formula & space group & theory & result & lab value \\
\hline
Ga2As2HBr & P3m1, trigonal & r2SCAN with independent particles and HSE06's gap, where absorption reaches 1 per μm & optical absorption edge taken at α = 1 μm⁻¹ 2.04 eV & - \\
Ag5TlSe & P4/nmm, tetragonal & rev-vdW-DF2 & magnetization M 0.0 Bohr magnetons per atom & - \\
SnGeSe4 & I-4, tetragonal & HSE06 hybrid DFT & calculated lowest direct bandgap 2.22 eV & - \\
4H-silicon carbide & - & r2SCAN meta-GGA & formation energy from the elements -0.3 eV per atom & formation enthalpy -0.345 eV/atom (4H) \\
RbTeO3 & Fm-3m, cubic & HSE06 hybrid DFT & calculated lowest direct bandgap 1.98 eV & - \\
AlBS3 & Cc, monoclinic & r2SCAN meta-GGA & bulk modulus K 38 GPa & - \\
RbKPdP2 & Cmcm, orthorhombic & r2SCAN+rVV10 & density 3.68 g cm⁻³; energy relative to competing phases -15 meV/atom; crystal binding energy relative to isolated atoms 3.30 eV per atom & - \\
Cu3SiO4 & I-42m & r2SCAN+U & magnetization M 0.0 Bohr magnetons per atom & - \\